According to RPBE, the (101) surface of Ir3Si [I4/mcm] (remark: on (101), next to Ir and Si) has a DFT-RPBE N₂ dissociation barrier relative to the adsorbed molecule of 2.90 eV, an E_a(N₂(g) dissociative adsorption, RPBE) of 2.27 eV, a RPBE dissociative adsorption energy of N₂ (adjacent fragments) of 1.60 eV and a N₂ dissociation TS energy (RPBE) of 2.266 eV.
According to RPBE, the (10-10) facet of Ag₅Ba [#191] (remark: on the BaAg side of (10−10), next to Ag and Ba) has a DFT-RPBE N₂ dissociation barrier relative to the adsorbed molecule of 3.66 eV, an E_a(N₂(g) dissociative adsorption, RPBE) of 3.57 eV, a RPBE dissociative adsorption energy of N₂ (adjacent fragments) of 3.33 eV and a N₂ dissociation TS energy (RPBE) of 3.568 eV.
At the RPBE level, the (110) facet of Al₄Co₅Fe [#123] (remark: on (110), next to Co and Fe) shows a DFT-RPBE N₂ dissociation barrier relative to the adsorbed molecule of 2.13 eV, an E_a(N₂(g) dissociative adsorption, RPBE) of 1.62 eV and a N₂ dissociation TS energy (RPBE) of 1.618 eV.
At the RPBE level, the (100) facet of V₁₁Ge₈ [#62] (remark: on (100), next to V) shows a DFT-RPBE N₂ dissociation barrier relative to the adsorbed molecule of 1.03 eV.
At the RPBE level, the (131) facet of Al₂Ti [#65] (remark: on (131), next to Al and Ti) shows a DFT-RPBE N₂ dissociation barrier relative to the adsorbed molecule of 0.60 eV, an E_a(N₂(g) dissociative adsorption, RPBE) of 0.04 eV, a RPBE dissociative adsorption energy of N₂ (adjacent fragments) of -1.91 eV and a N₂ dissociation TS energy (RPBE) of 0.044 eV.
According to RPBE, the (114) facet of Ga₃Ru₄Mn [#139] (remark: on (114), next to Mn and Ru) has a DFT-RPBE N₂ dissociation barrier relative to the adsorbed molecule of 2.01 eV, an E_a(N₂(g) dissociative adsorption, RPBE) of 1.54 eV, a RPBE dissociative adsorption energy of N₂ (adjacent fragments) of -1.61 eV and a N₂ dissociation TS energy (RPBE) of 1.544 eV.
At the RPBE level, the (10-10) facet of Mn₉Zr₂Hf [#156] (remark: on the Zr2Mn side of (10−10), next to Mn and Zr) shows a DFT-RPBE N₂ dissociation barrier relative to the adsorbed molecule of 0.83 eV and a RPBE dissociative adsorption energy of N₂ (adjacent fragments) of -3.47 eV.
According to RPBE, the (02-21) facet of Al₃NiZr₂ [#166] (remark: on (02−21), next to Al and Zr) has a DFT-RPBE N₂ dissociation barrier relative to the adsorbed molecule of 0.79 eV and a RPBE dissociative adsorption energy of N₂ (adjacent fragments) of -1.73 eV.
At the RPBE level, the (0001) facet of Hf₃GaN₂ [#194] (remark: on the Hf side of (0001), next to Hf) shows a DFT-RPBE N₂ dissociation barrier relative to the adsorbed molecule of 0.49 eV and a RPBE dissociative adsorption energy of N₂ (adjacent fragments) of -5.87 eV.
At the RPBE level, the (0001) facet of Ti₅In₂N₃ [#166] (remark: on the Ti side of (0001), next to Ti) shows a DFT-RPBE N₂ dissociation barrier relative to the adsorbed molecule of 0.71 eV and a RPBE dissociative adsorption energy of N₂ (adjacent fragments) of -4.27 eV.
According to RPBE, the (100) surface of Ba6Mg23 [Fm-3m] (remark: on the Ba4Mg3 side of (100), next to Ba and Mg) has a DFT-RPBE N₂ dissociation barrier relative to the adsorbed molecule of 1.49 eV, an E_a(N₂(g) dissociative adsorption, RPBE) of 0.37 eV, a RPBE dissociative adsorption energy of N₂ (adjacent fragments) of -1.51 eV and a N₂ dissociation TS energy (RPBE) of 0.372 eV.
At the RPBE level, the (210) facet of NiCoSi [#62] (remark: on (210), next to Co, Ni and Si) shows a DFT-RPBE N₂ dissociation barrier relative to the adsorbed molecule of 2.89 eV, an E_a(N₂(g) dissociative adsorption, RPBE) of 2.31 eV, a RPBE dissociative adsorption energy of N₂ (adjacent fragments) of 0.93 eV and a N₂ dissociation TS energy (RPBE) of 2.311 eV.
According to RPBE, the (11-21) facet of AgMgDy [#189] (remark: on the MgAg side of (11−21), next to Ag, Dy and Mg) has a DFT-RPBE N₂ dissociation barrier relative to the adsorbed molecule of 0.30 eV and a RPBE dissociative adsorption energy of N₂ (adjacent fragments) of -2.20 eV.
At the RPBE level, the (210) facet of GaPtTm [#62] (remark: on (210), next to Ga and Tm) shows a DFT-RPBE N₂ dissociation barrier relative to the adsorbed molecule of 2.26 eV, an E_a(N₂(g) dissociative adsorption, RPBE) of 2.05 eV and a N₂ dissociation TS energy (RPBE) of 2.053 eV.
At the RPBE level, the (100) facet of Pb₈Mn₁₁ [#62] (remark: on the Mn side of (100), next to Mn) shows a DFT-RPBE N₂ dissociation barrier relative to the adsorbed molecule of 1.13 eV, an E_a(N₂(g) dissociative adsorption, RPBE) of 0.45 eV, a RPBE dissociative adsorption energy of N₂ (adjacent fragments) of -0.83 eV and a N₂ dissociation TS energy (RPBE) of 0.453 eV.
At the RPBE level, the (100) facet of Zr₃Th₂Si₄ [#14] (remark: on (100), next to Si, Th and Zr) shows a DFT-RPBE N₂ dissociation barrier relative to the adsorbed molecule of 0.91 eV, a RPBE dissociative adsorption energy of N₂ (adjacent fragments) of -2.40 eV and a N₂ dissociation TS energy (RPBE) of -0.001 eV.
At the RPBE level, the (20-1) facet of Ir₃Ru₂ [#15] (remark: on (20−1), next to Ir and Ru) shows a DFT-RPBE N₂ dissociation barrier relative to the adsorbed molecule of 2.50 eV, an E_a(N₂(g) dissociative adsorption, RPBE) of 2.15 eV, a RPBE dissociative adsorption energy of N₂ (adjacent fragments) of 0.89 eV and a N₂ dissociation TS energy (RPBE) of 2.151 eV.
According to RPBE, the (301) facet of Ir₄Ru₅ [#139] (remark: on (301), next to Ir and Ru) has a DFT-RPBE N₂ dissociation barrier relative to the adsorbed molecule of 1.70 eV, an E_a(N₂(g) dissociative adsorption, RPBE) of 1.41 eV, a RPBE dissociative adsorption energy of N₂ (adjacent fragments) of -1.03 eV and a N₂ dissociation TS energy (RPBE) of 1.414 eV.
According to RPBE, the (10-11) facet of Hf₄N₃ [#160] (remark: on the first side of (10−11), next to Hf) has a DFT-RPBE N₂ dissociation barrier relative to the adsorbed molecule of 0.46 eV, a N₂ dissociation TS energy (RPBE) of -2.65 eV and a RPBE dissociative adsorption energy of N₂ (adjacent fragments) of -5.66 eV.
At the RPBE level, the (10-14) surface of ErNiP [P63/mmc] (remark: on (10−14), next to Er, Ni and P) shows a DFT-RPBE N₂ dissociation barrier relative to the adsorbed molecule of 2.01 eV, an E_a(N₂(g) dissociative adsorption, RPBE) of 1.39 eV, a RPBE dissociative adsorption energy of N₂ (adjacent fragments) of -0.48 eV and a N₂ dissociation TS energy (RPBE) of 1.39 eV.
According to RPBE, the (001) facet of La₅CS₄ [#87] (remark: on (001), next to C and La) has a DFT-RPBE N₂ dissociation barrier relative to the adsorbed molecule of 0.23 eV and a RPBE dissociative adsorption energy of N₂ (adjacent fragments) of -0.90 eV.
According to RPBE, the (100) facet of InCa₃O [#221] (remark: on the CaIn side of (100), next to Ca and In) has a DFT-RPBE N₂ dissociation barrier relative to the adsorbed molecule of 1.39 eV, an E_a(N₂(g) dissociative adsorption, RPBE) of 1.25 eV, a RPBE dissociative adsorption energy of N₂ (adjacent fragments) of -0.01 eV and a N₂ dissociation TS energy (RPBE) of 1.246 eV.
According to RPBE, the (0001) facet of Ir₂La₄I [#166] (remark: on (0001), next to Ir and La) has a DFT-RPBE N₂ dissociation barrier relative to the adsorbed molecule of 1.43 eV, an E_a(N₂(g) dissociative adsorption, RPBE) of 1.31 eV, a RPBE dissociative adsorption energy of N₂ (adjacent fragments) of -0.52 eV and a N₂ dissociation TS energy (RPBE) of 1.311 eV.
According to RPBE, the (150) surface of Hf2ZnN [Cmcm] (remark: on (150), next to Hf and Zn) has a DFT-RPBE N₂ dissociation barrier relative to the adsorbed molecule of 0.59 eV and a RPBE dissociative adsorption energy of N₂ (adjacent fragments) of -1.38 eV.
At the RPBE level, the (10-11) facet of Rh₃Ca₂Si [#166] (remark: on (10−11), next to Ca and Rh) shows a DFT-RPBE N₂ dissociation barrier relative to the adsorbed molecule of 2.62 eV, an E_a(N₂(g) dissociative adsorption, RPBE) of 1.73 eV, a RPBE dissociative adsorption energy of N₂ (adjacent fragments) of 1.20 eV and a N₂ dissociation TS energy (RPBE) of 1.734 eV.
At the RPBE level, the (110) facet of O-phase AlNbTi₂ (remark: on (110), next to Al, Nb and Ti) shows a DFT-RPBE N₂ dissociation barrier relative to the adsorbed molecule of 0.99 eV and a RPBE dissociative adsorption energy of N₂ (adjacent fragments) of -2.99 eV.
According to RPBE, the (130) facet of Cu₂Hf₃Ge₃ [#63] (remark: on (130), next to Hf) has a DFT-RPBE N₂ dissociation barrier relative to the adsorbed molecule of 1.06 eV.
According to RPBE, the (20-1) facet of Fe₆BP [#5] (remark: on (20−1), next to B and Fe) has a DFT-RPBE N₂ dissociation barrier relative to the adsorbed molecule of 1.91 eV, an E_a(N₂(g) dissociative adsorption, RPBE) of 1.62 eV, a RPBE dissociative adsorption energy of N₂ (adjacent fragments) of -0.06 eV and a N₂ dissociation TS energy (RPBE) of 1.623 eV.